Computed values

gas-phase dissociative ionization e⁻ + nOctSH → CH3CH2CH2CH2CH2CH2CH2CH2 + SH⁺ + 2 e⁻, parent molecule: 1-octanethiol / CCSD(T)//ωB97X-D3(BJ) (remark: not checked against measurements) / thermochemical threshold at 0 K 13.49 eV